Calculated properties

r²SCAN+rVV10 predicts that W_5 cluster on the clean m-ZrO2(-111) surface (remark: this method missed its lab check; reactions weren't searched for, so a lower one may exist) has an energy of a form that breaks surface bonds, relative to the lowest intact form of -0.14 eV. r²SCAN+rVV10 on rescaled r²SCAN geometries gives Cl at a vacancy trap on the Al sublattice of Ni2Al3 in No. 164 (the lowest of the inequivalent Al sites, Cl next to 3 Al and 1 Ni, host Ni displaced off the lattice sites) (remark: not checked against measurements; the lowest interstitial has a host atom off its site, which may take a high barrier to reach; in the undisturbed crystal it would dissolve less, bind to vacancies much more strongly and perhaps move faster; includes the vacancy's move to another kind of site) a binding energy of interstitial Cl to the vacancy (positive if they attract, without zero-point energy) of 2.58 eV and a binding energy of interstitial Cl to the vacancy (positive if they attract, with zero-point energy from r2SCAN) of 2.58 eV. PBEsol gives a Ti vacancy defect paired with N in an interstitial position in Al2Ti in No. 65 (with the a axis shorter than b) (remark: not checked against measurements) a formation energy relative to that of N's most stable site (extreme Al-rich limit, where a native defect costs no energy) of 0.38 eV, a formation energy relative to that of N's most stable site (extreme Ti-rich limit, where a native defect costs no energy) of 1.84 eV and a formation energy relative to that of N's most stable site (chemical potentials midway between their two extremes) of 1.11 eV. HISS predicts that a Mg substitutional on Si paired with a Hf substitutional on Si in beta-Si3N4 (net spin 0 μB at charge 0 and 1 μB at charge -1) (remark: a lower electronic state was found; one vibration describes it poorly; such barriers missed their lab check, and real ones can be far lower) has a classical capture barrier from the configuration-coordinate curves (hole capture at charge -1) of 0.41 eV and a Marcus capture barrier (hole capture at charge -1) of 0.26 eV. ωB97X-D3(BJ) gives the gas-phase ligand exchange SiBr4 + SiH2I2 → SiBr3I + SiH2BrI a reaction entropy at 298 K and 1 bar of 17.0 J/(mol K) and a zero-point contribution to the reaction enthalpy of 0.2 kJ/mol. rev-vdW-DF2 on r²SCAN+rVV10 geometries predicts that the reaction Hf-O + H2S → Hf-SH + H-O of one molecule with one Hf-O bond in HfO2 in the amorphous state (at one 2.12 Å bond picked for a low transition state, with the attacked Hf bonded to 7 O, and the leaving O to 3 Hf at angles of 103° and 141° to the bond) (remark: not checked against measurements; a learned potential made the glass; other bonds change too; the search is unsure in glasses with a metal) has an energy of the molecule beside the bond before it reacts (relative to the free gas and the empty glass) of 0.47 eV. LAK on r²SCAN geometries gives an O atom (bonded to 2 Ga and 1 Zn; 2.54 Å from the defect) at interstitial H (charge -1; as a hydroxyl; nearest metals Zn at 2.4 Å, Ga at 2.4 Å, Ga at 2.4 Å, Zn at 2.5 Å and Ga at 2.6 Å) in a-Ga-Zn-O (cation ratio Ga:Zn = 2:1) (remark: such values missed their lab check; a learned potential made the glass; metals trap two of the electrons; includes a lasting rearrangement of the glass) a quadrupole coupling C_Q of ¹⁷O of 3.68 MHz. rev-vdW-DF2 gives the reaction HCHO* → CH2* + O* on Ir(111) precovered with 1.9 (EtCp) per nm² (1.61 nm² cell) (remark: this method missed its lab check on clean surfaces' barriers; the clean surface's cell may differ in width) an energy of the transition state less that on the clean surface, both relative to the gas of 0.06 eV. PBEsol predicts that Ti diffusion along the Σ11 (113)[1-10] symmetric tilt grain boundary in fcc Al (remark: the same calculation in r2SCAN missed its lab check; may depend on the cell's width) has a migration barrier of the Ti interstitial or interstitialcy (along [1-10]) of 0.61 eV and a migration barrier of the Ti interstitial or interstitialcy (along [33-2]) of 1.33 eV. PBEsol ΔSCF on r²SCAN+rVV10 geometries gives a C atom (bonded to O and Mo, and to N of the surface; C-O 1.29 Å, C-Mo 2.20 Å, C-surface N 1.44 Å) of intact adsorbed Mo(CO)6 on bare, unpassivated (10-10) AlN (coverage 1.08 per nm²) (remark: not checked against measurements; a bond of the surface opens; less sure, as electrons probably drifted into a level that the hole pulls down) a core-level C 1s binding-energy shift (relative to C bonded to O and Mo in gaseous hexacarbonylmolybdenum) of -2.15 eV. harmonic transition-state theory on rev-vdW-DF2 gives AlH(hfac)* dissociation to AlH* + hfac* on the (111) face of copper (hfac: hexafluoroacetylacetonate) (remark: this method missed its lab check on barriers; a much lower path may exist) a log10 of the forward rate constant in s⁻¹ (200 °C) of -13.1, a log10 of the forward rate constant in s⁻¹ (300 °C) of -8.6, a log10 of the forward rate constant in s⁻¹ (400 °C) of -5.4 and a log10 of the backward rate constant in s⁻¹ (300 °C, per site at unit coverages) of 6.1. optB88-vdW//rev-vdW-DF2 gives the reaction Ni(CH2CHCH2)Cp(g) + 88/5 O3(g) → Ni(s) + 8 CO2(g) + 17/5 H2(g) + 88/5 O2(g) + 8/5 H2O(g) (remark: this method missed its lab check, putting depositions too far uphill) an electronic reaction energy of -60.80 eV, a reaction free energy with each gas at 1 bar (200 °C) of -68.84 eV, a reaction free energy with each gas at 1 bar (300 °C) of -70.47 eV and a reaction free energy with each gas at 1 bar (400 °C) of -72.08 eV. r²SCAN+rVV10//rev-vdW-DF2 predicts that SiH3Cl* dissociation to SiH3* + Cl* on the (111) face of Si-terminated CoSi2 carrying 1.3 ⁱPr-amd per nm² (1.49 nm² cell, iPr-amd: N,N'-diisopropylacetamidinate) (remark: the same calculation in rev-vdW-DF2 missed its lab check on clean surfaces' barriers) has an activation barrier from the adsorbed reactant of 0.80 eV, a reverse activation barrier from the separately adsorbed products of 1.73 eV and an energy of the transition state relative to the gas-phase reactant of 0.40 eV. G0W0@ωB97X-D3(BJ)//ωB97X-D3(BJ) predicts that gaseous TiCl2(OH)2 (name: dichlorodihydroxotitanium) (remark: not checked against measurements) has a binding energy of occupied level 1 (counted from the highest, with levels of like energy grouped) of 11.4 eV, a binding energy of occupied level 2 (counted from the highest, with levels of like energy grouped) of 11.6 eV, a binding energy of occupied level 3 (counted from the highest, with levels of like energy grouped) of 11.9 eV, a binding energy of occupied level 4 (counted from the highest, with levels of like energy grouped) of 12.4 eV, a binding energy of occupied level 5 (counted from the highest, with levels of like energy grouped) of 12.7 eV and a binding energy of occupied level 6 (counted from the highest, with levels of like energy grouped) of 13.1 eV. r2SCAN gives an O self-interstitial paired with an Al substitutional on Y in cubic Y2O3 (charge 0, on the Y site with 6 O at 2.25 to 2.33 Å) a Bader charge of O (one atom 1.0 Å from the defect's centre) of -0.82 e, a Bader charge of O (one atom 2.0 Å from the defect's centre) of -1.52 e, a Bader charge of O (one atom 2.2 Å from the defect's centre, the lower in value of 2 sorts there) of -1.55 e, a Bader charge of O (one atom 2.2 Å from the defect's centre, the higher in value of 2 sorts there) of -0.81 e, a Bader charge of O (one atom 2.3 Å from the defect's centre) of -1.51 e and a Bader charge of O (one atom 2.7 Å from the defect's centre, the lower in value of 2 sorts there) of -1.56 e. LDA predicts that a bilayer of boron phosphide on MoSSe (Se-Mo-S from the bottom) in AbA Ca stacking (sites lettered from the bottom, anions in capitals, strained to a common lattice) (remark: not checked against measurements) has an energy relative to AbA Bc stacking of 43.59 meV per unit cell, an interlayer spacing between the facing atomic planes of 3.467 Å, an electrostatic potential step (vacuum above minus below) of -473.6 mV and an interlayer breathing mode of rigid layers of 47.9 cm-1.